Computed values

Task: estimate the r2SCAN+rVV10 result for the band of the Si-H stretch of SiH3 bonded to Si (the higher in wavenumber of 2 such; one mode per cell) at the reacting site after the step Si2H6(g) → Si2H5* + H* (at the two atoms of one dimer (bare Si and bare C)) on pristine Si(001)(2×1) (2.4 nm² supercell) (remark: not checked against measurements; this method's intensities are noisy on Si and Ge, and weak ones by twofold or more; the product may have lower forms).
Answer: infrared intensity (per cell, field normal to the surface) 0.7 km/mol

Q: What does rev-vdW-DF2 give for the band of the skeletal bend at CH bonded to two C and Hf (the higher in wavenumber of 2 such; 2 modes per cell) at the reacting site after the step O-H* + Hf(MeCp)2Me(OMe) → O-Hf(MeCp)2(OMe)* + CH4 on α-cristobalite SiO2(101) with 4.9 single silanols per nm² (1.6 nm² cell) (remark: not checked against measurements; the product may have lower forms)?
A: The infrared intensity (per cell, field normal to the surface) is 0.2 km/mol.

Task: estimate the PBEsol result for the band of the wag of NH2 bonded to Hf and Si (the higher in wavenumber of 2 such; one mode per cell) at the reacting site after the step N-H* + Hf(OMe)4 → N-Hf(OMe)3* + MeOH on β-Si3N4(0001) with 6.0 NH2 and 6.0 NH per nm² (1.5 nm² cell) (remark: not checked against measurements; the product may have lower forms; rough, from few k-points).
Answer: infrared intensity (per cell, summed over both in-plane directions) 110 km/mol